{"formula": "gaseous CClI2", "case": "name: chlorodiiodomethyl radical", "xc": "CCSD(T)//ωB97X-D3(BJ)", "remark": "not checked against measurements", "ionization energy without geometry relaxation [eV]": 7.68, "E(neutral) − E(anion) with both at the neutral equilibrium geometry [eV]": 1.16, "adiabatic electron affinity [eV]": 2.36, "vertical detachment energy of the anion [eV]": 3.12}
{"formula": "gaseous AlH2(OH)", "case": "name: dihydrido(hydroxo)aluminium", "xc": "r2SCAN-D4//ωB97X-D3(BJ)", "remark": "not checked against measurements", "ionization energy without geometry relaxation [eV]": 10.67, "adiabatic IP [eV]": 10.20}
{"formula": "gaseous Si(OMe)2(OEt)", "case": "name: ethoxodimethoxosilicon", "xc": "ωB97M-V//ωB97X-D3(BJ)", "remark": "not checked against measurements", "ionization energy without geometry relaxation [eV]": 7.45, "adiabatic IP [eV]": 5.86, "E(neutral) − E(anion) with both at the neutral equilibrium geometry [eV]": 0.58, "adiabatic electron affinity [eV]": 1.55, "vertical detachment energy of the anion [eV]": 2.39}
{"formula": "gaseous AlMe3(NHMe2)", "case": "name: (dimethylamine)trimethylaluminium", "xc": "PBE0-D3(BJ)//ωB97X-D3(BJ)", "remark": "not checked against measurements", "ionization energy without geometry relaxation [eV]": 8.58, "adiabatic IP [eV]": 7.71}
{"formula": "gaseous SbH2", "case": "name: antimony dihydride", "xc": "PBE0-D3(BJ)//ωB97X-D3(BJ)", "remark": "not checked against measurements", "ionization energy without geometry relaxation [eV]": 8.72, "adiabatic IP [eV]": 8.73, "E(neutral) − E(anion) with both at the neutral equilibrium geometry [eV]": 1.27, "adiabatic electron affinity [eV]": 1.30, "vertical detachment energy of the anion [eV]": 1.28}
{"formula": "gaseous GeH3Cl", "case": "name: chlorogermane", "xc": "r2SCAN-D4//ωB97X-D3(BJ)", "remark": "this method's mean absolute error is over its lab check's limit", "ionization energy without geometry relaxation [eV]": 11.01}
{"formula": "gaseous ZrF(NH2)", "case": "name: amidofluorozirconium", "xc": "ωB97M-V//ωB97X-D3(BJ)", "remark": "not checked against measurements; a ground state's spin is unsure", "ionization energy without geometry relaxation [eV]": 6.56, "adiabatic IP [eV]": 6.41, "E(neutral) − E(anion) with both at the neutral equilibrium geometry [eV]": 0.75, "adiabatic electron affinity [eV]": 0.83}
{"formula": "gaseous TaF5(NMe3)", "case": "name: pentafluoro(trimethylamine)tantalum", "xc": "ωB97M-V//ωB97X-D3(BJ)", "remark": "not checked against measurements", "ionization energy without geometry relaxation [eV]": 11.38, "adiabatic ionization energy (cation is a weakly bound complex of fragments) [eV]": 8.90, "adiabatic electron affinity [eV]": 0.52, "vertical detachment energy of the anion [eV]": 1.26}